Calculated properties

Hf3S3Se2Te [P3m1], +2.25% biaxial strain in the (0001) plane, other dimensions held
functional: rVV10
electronic DOS in a window of about ±0.2 eV centered on the Fermi energy: 0.186 states/eV per atom
E(ε) − E(0): 10.38 meV per atom
direction-averaged in-plane stress σip (positive for tension): 2.871 GPa

Ba-In compound BaIn2 [Fd-3m]
functional: LAK
electronic DOS in a window of about ±0.2 eV centered on the Fermi energy: 0.597 states/eV per atom

CaNiC (calcium nickel carbide) [P4_2/mmc]
functional: SOGGA
electronic DOS in a window of about ±0.2 eV centered on the Fermi energy: 0.424 states/eV per atom
polycrystalline shear modulus in the Voigt-Reuss-Hill approximation: 48.39 GPa
Hill-averaged Young's modulus: 125.5 GPa
C11: 310.7 GPa
C12: 30.72 GPa
C13: 47.60 GPa

W4C3 (tungsten carbide) [R3m]
functional: HSE12
electronic DOS in a window of about ±0.2 eV centered on the Fermi energy: 0.363 states/eV per atom

Zr2SSeTe2 [Pm]
functional: rVV10
electronic DOS in a window of about ±0.2 eV centered on the Fermi energy: 0.212 states/eV per atom
polycrystalline shear modulus in the Voigt-Reuss-Hill approximation: 19.14 GPa
Hill-averaged Young's modulus: 47.74 GPa
Hill-averaged Poisson ratio: 0.247

Zr-Ni-Al compound ZrNi6Al [P4/mmm], +1.5% biaxial strain in the (110) plane
functional: hybrid DFT (HSE06)
electronic DOS in a window of about ±0.2 eV centered on the Fermi energy: 0.491 states/eV per atom
E(ε) − E(0): 5.509 meV per atom
direction-averaged in-plane stress σip (positive for tension): 4.862 GPa

W-Cu-Al compound WCuAl2 [I4/mmm]
functional: r²SCAN+SOC
electronic DOS in a window of about ±0.2 eV centered on the Fermi energy: 0.946 states/eV per atom
mean Fermi velocity ⟨vF⟩: 2.108 10⁵ m/s

Mg4LiAg2 [R-3m]
functional: rev-vdW-DF2
electronic DOS in a window of about ±0.2 eV centered on the Fermi energy: 0.384 states/eV per atom

Mo-Ni compound MoNi2 [Cmcm]
functional: r²SCAN+rVV10
electronic DOS in a window of about ±0.2 eV centered on the Fermi energy: 0.785 states/eV per atom

Sc3GeSe2 [Immm], +3% uniaxial strain along [100]
functional: DFT (LDA)
electronic DOS in a window of about ±0.2 eV centered on the Fermi energy: 0.332 states/eV per atom
E(ε) − E(0): 6.363 meV per atom
uniaxial stress (tension positive): 3.502 GPa

B2 NiMn [Pm-3m], +4.5% uniaxial strain along [111]
functional: WC
electronic DOS in a window of about ±0.2 eV centered on the Fermi energy: 0.780 states/eV per atom
mean Fermi velocity ⟨vF⟩: 3.279 10⁵ m/s
spin polarisation in the vicinity of the Fermi level: -59.08 %
largest local spin magnetic moment μ_spin: 3.511 Bohr magnetons

aluminum [P6/mmm]
functional: DFT (LDA)
electronic DOS in a window of about ±0.2 eV centered on the Fermi energy: 0.415 states/eV per atom
mean Fermi velocity ⟨vF⟩: 14.64 10⁵ m/s

W-Ti compound W2Ti [Cmcm]
functional: DFT-PBEsol
electronic DOS in a window of about ±0.2 eV centered on the Fermi energy: 0.851 states/eV per atom

TiTaCN [R-3m]
functional: AM05
electronic DOS in a window of about ±0.2 eV centered on the Fermi energy: 0.340 states/eV per atom

TiRhAl2 [P4mm], on the lattice of TiAgAl2
functional: OFR2
electronic DOS in a window of about ±0.2 eV centered on the Fermi energy: 0.662 states/eV per atom
mean Fermi velocity ⟨vF⟩: 2.890 10⁵ m/s

ordered Nb0.25Ta0.75 [Immm], at 8 GPa
functional: AM05
electronic DOS in a window of about ±0.2 eV centered on the Fermi energy: 1.269 states/eV per atom
mean Fermi velocity ⟨vF⟩: 4.859 10⁵ m/s

ordered Sb0.5As2.5Ga2 [R3m]
functional: rev-vdW-DF2
electronic DOS in a window of about ±0.2 eV centered on the Fermi energy: 0.352 states/eV per atom

Ta-Mo compound TaMo4 [I4/m], +3.6% biaxial strain in the (001) plane
functional: HSEsol
electronic DOS in a window of about ±0.2 eV centered on the Fermi energy: 0.408 states/eV per atom
E(ε) − E(0): 68.77 meV per atom
direction-averaged in-plane stress σip (positive for tension): 18.40 GPa

Au-Cu-In compound AuCuIn4 [P4/mmm], +0.5% biaxial strain in the (110) plane
functional: hybrid DFT (HSE06)
electronic DOS in a window of about ±0.2 eV centered on the Fermi energy: 0.297 states/eV per atom
E(ε) − E(0): 0.436 meV per atom
direction-averaged in-plane stress σip (positive for tension): 0.559 GPa

GaInSb2Te6 [Imm2]
functional: SG4
electronic DOS in a window of about ±0.2 eV centered on the Fermi energy: 0.442 states/eV per atom

Hf2GeN [P63/mmc], +2.4% biaxial strain in the (0001) plane
functional: LAK
electronic DOS in a window of about ±0.2 eV centered on the Fermi energy: 0.376 states/eV per atom
direction-averaged in-plane stress σip (positive for tension): 4.808 GPa

Mg-Ga compound Mg2Ga [P4/nmm]
functional: WC
electronic DOS in a window of about ±0.2 eV centered on the Fermi energy: 0.348 states/eV per atom

Sc2WB6 (scandium tungsten boride) [P6/mmm]
functional: r²SCAN+rVV10
electronic DOS in a window of about ±0.2 eV centered on the Fermi energy: 0.114 states/eV per atom

Zn4SnSSe4 [R3m]
functional: DFT-PBEsol
electronic DOS in a window of about ±0.2 eV centered on the Fermi energy: 0.118 states/eV per atom